{"compound": "AlN", "system": "Ga_Al–Ca_Al, charge 0, spin 1/2, about C1 symmetry, nucleus: N with 3 Al at 1.88 to 1.90 Å and 1 Ga at 1.91 Å, 2.85 Å from the atom with the most spin", "method": "r2SCAN on HSE06 geometries", "remark": "in a test radical the isotropic part was over 25% off the all-electron value", "a_iso(¹⁴N) [MHz]": 4.70, "¹⁴N dipolar HFCC A_dip (A∥ = A_iso + 2A_dip) [MHz]": 3.93}